Calculated properties

r²SCAN+SOC gives MoFeIr2 (I4/mmm) a mL(Mo) with spins along the c direction of 0.033 Bohr magnetons, a mL(Fe) with spins along the c direction of 0.061 Bohr magnetons, a mL(Ir) with spins along the c direction of 0.004 Bohr magnetons, an orbital moment of Fe for a-axis magnetisation of 0.071 Bohr magnetons and an orbital moment of Ir for a-axis magnetisation of 0.011 Bohr magnetons.
r²SCAN+SOC predicts that VNiRhPt (I-4m2) has a μ_orb of V (spins ∥ [1 −1 0]) of 0.007 Bohr magnetons, a μ_orb of Ni (spins ∥ [1 −1 0]) of 0.031 Bohr magnetons and a μ_orb of Ni (spins ∥ [110]) of 0.033 Bohr magnetons.
r²SCAN+SOC predicts that NiFe2MgC (P4/mmm) has a μ_orb of Fe (spins ∥ [110]) of 0.071 Bohr magnetons and a mL(Fe) with spins along the c direction of 0.037 Bohr magnetons.
r²SCAN+SOC predicts that PtCrV6 (Amm2) has a Cr orbital moment for magnetization along the b axis of 0.018 Bohr magnetons and a mL(Cr) with spins along the c direction of -0.006 Bohr magnetons.
r²SCAN+SOC gives CrI2 (C2/m) a μ_orb of I (spins ∥ [1 0 −1]) of 0.016 Bohr magnetons, a μ_orb of Cr (spins ∥ [101]) of 0.021 Bohr magnetons and a μ_orb of I (spins ∥ [101]) of 0.013 Bohr magnetons.
r²SCAN+SOC predicts that Sc4Co2PtZn (R-3m) has a cobalt orbital moment m_orb for the [0.50 1 0.03] spin direction of 0.055 Bohr magnetons and a platinum orbital moment m_orb for the [0.50 1 0.03] spin direction of 0.014 Bohr magnetons.
r²SCAN+SOC predicts that yavapaiite (KFeS2O8) has an iron orbital moment m_orb for the [0.85 −0.26 1] spin direction of 0.016 Bohr magnetons and an iron orbital moment m_orb for the [−0.96 1 0.97] spin direction of 0.015 Bohr magnetons.
r²SCAN+SOC predicts that Ga2Rh4FeSc (P4/mmm) has a mL(Fe) with spins along the c direction of 0.067 Bohr magnetons, a mL(Rh) with spins along the c direction of 0.015 Bohr magnetons, an orbital moment of Fe for a-axis magnetisation of 0.053 Bohr magnetons and an orbital moment of Rh for a-axis magnetisation of 0.013 Bohr magnetons.
r²SCAN+SOC predicts that RbFeSeS (C2/m) has an iron orbital moment m_orb for the [1 0 0.73] spin direction of 0.066 Bohr magnetons and a Fe orbital moment for magnetization along the b axis of 0.053 Bohr magnetons.
r²SCAN+SOC predicts that ZnRhCoTi (F-43m) has a Co orbital moment for magnetization along the b axis of 0.032 Bohr magnetons, a Rh orbital moment for magnetization along the b axis of 0.005 Bohr magnetons and an orbital moment of Co for a-axis magnetisation of 0.034 Bohr magnetons.
r²SCAN+SOC predicts that Al4FeMn (P4/mmm) has a mL(Mn) with spins along the c direction of 0.022 Bohr magnetons, a mL(Fe) with spins along the c direction of 0.026 Bohr magnetons, an orbital moment of Mn for a-axis magnetisation of 0.027 Bohr magnetons and an orbital moment of Fe for a-axis magnetisation of 0.025 Bohr magnetons.
r²SCAN+SOC gives Ti2MnSbO8 (Cmmm) a manganese orbital moment m_orb for the [1 −0.03 0] spin direction of -0.004 Bohr magnetons.
r²SCAN+SOC predicts that Pd6CrMg (P4/mmm) has a mL(Cr) with spins along the c direction of 0.004 Bohr magnetons and an orbital moment of Cr for a-axis magnetisation of 0.010 Bohr magnetons.
r²SCAN+SOC gives Fe9Ta2Hf (R-3m) an orbital moment of Hf for a-axis magnetisation of -0.034 Bohr magnetons and an orbital moment of Ta for a-axis magnetisation of -0.032 Bohr magnetons.
r²SCAN+SOC predicts that AlFeMn (P4/nmm) has a mL(Mn) with spins along the c direction of 0.009 Bohr magnetons, a mL(Fe) with spins along the c direction of 0.056 Bohr magnetons, a mL(Al) with spins along the c direction of -0.001 Bohr magnetons, an orbital moment of Mn for a-axis magnetisation of 0.017 Bohr magnetons, an orbital moment of Fe for a-axis magnetisation of 0.057 Bohr magnetons and an orbital moment of Al for a-axis magnetisation of -0.002 Bohr magnetons.
r²SCAN+SOC gives AuMnY2C (P4/mmm) a mL(Mn) with spins along the c direction of 0.006 Bohr magnetons, an orbital moment of Mn for a-axis magnetisation of -0.009 Bohr magnetons and an orbital moment of Au for a-axis magnetisation of -0.019 Bohr magnetons.
r²SCAN+SOC gives Ga6NiCo5 (Cmmm) a mL(Ni) with spins along the c direction of 0.010 Bohr magnetons and a Ni orbital moment for magnetization along the b axis of 0.002 Bohr magnetons.
r²SCAN+SOC predicts that RuCrGaO6 (P42nm) has a mL(Ru) with spins along the c direction of -0.004 Bohr magnetons, an orbital moment of Cr for a-axis magnetisation of -0.026 Bohr magnetons and an orbital moment of Ru for a-axis magnetisation of -0.013 Bohr magnetons.
r²SCAN+SOC gives Ir3Mn2La (P6/mmm) a mL(La) with spins along the c direction of -0.035 Bohr magnetons.
r²SCAN+SOC gives Cu3MnTi8 (P4/mmm) a mL(Mn) with spins along the c direction of 0.005 Bohr magnetons and an orbital moment of Mn for a-axis magnetisation of 0.006 Bohr magnetons.
r²SCAN+SOC predicts that SnRuMn2 (I-4m2) has a mL(Sn) with spins along the c direction of 0.005 Bohr magnetons.
r²SCAN+SOC predicts that ScFeC2 (Amm2) has an orbital moment of Fe for a-axis magnetisation of 0.022 Bohr magnetons, a mL(Sc) with spins along the c direction of -0.005 Bohr magnetons and a mL(Fe) with spins along the c direction of 0.035 Bohr magnetons.
r²SCAN+SOC gives MoFeO4Cl (P4/nmm) a mL(Fe) with spins along the c direction of 0.009 Bohr magnetons, a μ_orb of Fe (spins ∥ [110]) of 0.019 Bohr magnetons and a μ_orb of Cl (spins ∥ [110]) of 0.006 Bohr magnetons.
r²SCAN+SOC gives Co3MnZrSc (R3m) a mL(Sc) with spins along the c direction of -0.012 Bohr magnetons, a mL(Zr) with spins along the c direction of -0.022 Bohr magnetons, a mL(Mn) with spins along the c direction of 0.008 Bohr magnetons, an orbital moment of Sc for a-axis magnetisation of -0.011 Bohr magnetons and an orbital moment of Zr for a-axis magnetisation of -0.020 Bohr magnetons.
r²SCAN+SOC gives LiFeGe2O6 (C2/c) an iron orbital moment m_orb for the [1 0 0.53] spin direction of 0.014 Bohr magnetons and an iron orbital moment m_orb for the [−0.04 0 1] spin direction of 0.015 Bohr magnetons.
r²SCAN+SOC predicts that Ni7MnSb2As2 (I4/mmm) has a mL(Mn) with spins along the c direction of 0.017 Bohr magnetons and an orbital moment of Mn for a-axis magnetisation of 0.015 Bohr magnetons.
r²SCAN+SOC predicts that VGaIn2O6 (R3) has a vanadium orbital moment m_orb for the [0.10 0.05 1] spin direction of -0.025 Bohr magnetons and a vanadium orbital moment m_orb for the [0.01 1 0] spin direction of -0.035 Bohr magnetons.
r²SCAN+SOC predicts that Co5Cr (Amm2) has an orbital moment of Cr for a-axis magnetisation of -0.011 Bohr magnetons.
r²SCAN+SOC predicts that SnFe3Ta2 (P63/mmc) has a mL(Ta) with spins along the c direction of 0.012 Bohr magnetons and an orbital moment of Ta for a-axis magnetisation of -0.019 Bohr magnetons.
r²SCAN+SOC predicts that IrPdCaO6 (P-31c) has a mL(Pd) with spins along the c direction of 0.007 Bohr magnetons, a mL(Ir) with spins along the c direction of -0.022 Bohr magnetons, a mL(O) with spins along the c direction of 0.015 Bohr magnetons, a μ_orb of Pd (spins ∥ [1 −1 0]) of 0.010 Bohr magnetons, a μ_orb of Ir (spins ∥ [1 −1 0]) of -0.001 Bohr magnetons and a μ_orb of O (spins ∥ [1 −1 0]) of 0.013 Bohr magnetons.
r²SCAN+SOC gives IrPbBa2O6 (C2/m) an iridium orbital moment m_orb for the [0.63 0 1] spin direction of 0.003 Bohr magnetons and an Ir orbital moment for magnetization along the b axis of -0.003 Bohr magnetons.
r²SCAN+SOC predicts that OsRbCl6 (R-3m) has a mL(Os) with spins along the c direction of -0.024 Bohr magnetons, a mL(Cl) with spins along the c direction of 0.016 Bohr magnetons, an orbital moment of Os for a-axis magnetisation of -0.025 Bohr magnetons and an orbital moment of Cl for a-axis magnetisation of 0.013 Bohr magnetons.